Calculated properties

formula & case & functional & remark & length of the shortest O-H···S H-bond, measured from the surface H atom to the acceptor [Å] \\
\hline
HexSH adsorbed on α-cristobalite SiO2(101) with 2.4 OSiMe3 and 2.4 OH per nm² & coverage 0.61 per nm², intact & r2SCAN+rVV10 & one of several forms of this termination & 2.29 \\